Computed values

According to r²SCAN+rVV10, the reaction O-InMe2* + N2O → O-InMe(OMe)* + N2 (oxidant's insertion; following O-H* + InMe3 → O-InMe2* + CH4; the grafted In is bonded to one O and one OH of the surface) on bixbyite-type In₂O₃(111), hydroxylated, with a bridging OH density of 3.4 nm⁻² (computational cell spanning 1.78 nm^2) has a post-reaction bond distance R(In-O) of the newly formed bond of 2.08 Å and a post-reaction bond distance R(C-O) of the newly formed bond of 1.42 Å.